DFT results

According to DFT (PBE), a B1 AlAs(001) slab (film thickness 10.6 Å) has a γ_surf of 0.32 J m⁻².

At the DFT (PBEsol) level, a L12 Fe3Pd(111) slab (film thickness 4.3 Å) shows an E_vac − E_F of 4.74 eV.

At the optB88-vdW level, W substituting for Nb in NbMoS4 (P-6m2) (under +3% of biaxial strain in the (0001) plane, 1 in 4) (remark: doubtful: it includes the strain energy of another functional's geometry) shows a substitution energy E_sub of 0.84 eV.

According to DFT (PBEsol), an alpha-Ge(111) slab (13.1 Å thick hydrogen-passivated film) has a surface energy referenced to the bulk and molecular H2 of 0.314 J m⁻².

According to HSE06 hybrid DFT, a (111) film of Cs2GeCl6 (about 11 Å thick, with Ag for the outermost Cs) has a calculated lowest direct bandgap of 2.844 eV.

At the r2SCAN meta-GGA level, trigonal Ge7C (P3m1) shows a density of states within about 0.2 eV of the Fermi energy of 0.100 states/eV per atom.

At the DFT-LDA level, TiS2 (P-3m1) (remark: doubtful: it includes the strain energy of another functional's geometry) shows a heat of formation of -1.46 eV/atom. Experiment gives it a formation enthalpy of -407.1 kJ/mol (hexagonal, 298 K).

According to PET-MAD-S 1.6 (machine-learned potential), an orthorhombic ordered Sc0.6In0.4N(010) slab (Immm) (film thickness 6.8 Å) has a γ_surf of 1.19 J m⁻².

According to DFT (PBE), neutral B at an interstitial site (B_i) in L12 Mg3In (32-atom simulation cell, In-rich chemical potentials) (remark: doubtful: it includes the strain energy of another functional's geometry) has a formation energy E_f of 1.60 eV.

At the r2SCAN meta-GGA level, a 2D sheet of ordered AlSe0.5S0.5 (remark: doubtful) shows an electron effective mass m* of 0.56 mₑ.

At the DFT (PBE) level, a neutral Se antisite on the Mo site (Se_Mo) in trigonal ordered W0.5Mo0.5Se2 (P-3m1) (36-atom supercell) shows a calculated occupied-unoccupied gap of 0.000 eV.

According to r2SCAN meta-GGA, trigonal Cs3KPt2C4 (P3m1) (remark: doubtful: it includes the strain energy of another functional's geometry) has a heat of formation of -0.20 eV/atom.

At the DFT (PBE) level, Fe substituting for Al in InAlP2 (I-4m2) (1 in 8) shows a cell length a of 8.091 Å, a cell parameter along the c axis of 11.44 Å, an average distance from the dopant site to its 4 nearest neighbors of 2.371 Å and a volume change per atom of -0.489 %.

At the DFT (PBEsol) level, trigonal EuZn2PAs (P3m1) shows a heat of formation of -0.72 eV/atom.

According to DFT (PBE), an orthorhombic PtNi5(110) slab (Pmmm) (film thickness 8.4 Å) has a γ_surf of 1.74 J m⁻².

At the LAK level, Co substituting for Si (site 3 of 5) in SnSi5 (P3m1) (1 in 20) (remark: doubtful: the moment doesn't fit the electron count, so bands are partly filled on this k-mesh) shows a total spin magnetic moment of the cell of 1.222 μB and a maximum spin magnetic moment on a single atom of 1.050 μB.

According to PET-OMAD-S (machine-learned potential), cubic ordered CdTe0.75Se0.25 (P-43m) has a V/N of 32.7 Å³/atom.

According to DFT (PBE), tetragonal LaGe2TaO8 (I-4m2) has a heat of formation of -2.26 eV/atom.

According to BLYP, the (0001) surface of Cu3Sn (P63/mmc) (6.3 Å film) (remark: doubtful: the k-mesh, or the interpolation on it, may be too coarse) has an E_vac − E_F of 4.25 eV.

According to DFT-LDA, monoclinic Ti2ZrSe4Te2 (C2/m) has a calculated energy band gap of 0.00 eV.

According to DFT (PBE), a neutral H interstitial in Ti2HfCN2 (I4/mmm) (30-atom cell) has a maximum host-atom displacement of 0.221 Å.

According to RPBE+U, a hexagonal Zn3SSe2(10-10) slab (P63mc) (film thickness 6.9 Å) has an EA of 3.57 eV.

According to DFT (PBEsol), Sn3GeF8 (C2) has an orientationally averaged effective hole mass (harmonic average) of 1.832 mₑ and a ΔH_mix relative to SnF2 (P41212) and GeF2 (P41212) of -1.452 meV atom⁻¹.

According to AM05, cubic SrTiO3 (Pm-3m) has a calculated energy band gap of 1.80 eV. In experiments on SrTiO3 (Pm-3m), the band gap is 3.2 eV (298 K).